DFT results

Ga3AlN4 [Fmm2], neutral Al-on-Ga antisite (site 1 of 3), 32-atom cell, from the pure elements
functional: MACE-MPA-0 (machine-learned potential)
defect formation enthalpy ΔH_f: -1.9 eV

Ga2AlInP2Sb2 [No. 1]
functional: GGA-PBEsol
computed band gap: 0.9 eV

Zn2HgS3 (010) [No. 43], film 5.9 angstroms in thickness
functional: r²SCAN
computed minimum direct band gap: 2.151 eV

CuPd12Sb3 [No. 123], neutral Va_Pd defect (site 1 of 5), supercell size: 32 atoms
functional: r²SCAN
mean radial displacement of the defect's first coordination shell (positive outward): -0.062 Å
displacement d_max of the most displaced host atom: 0.101 Å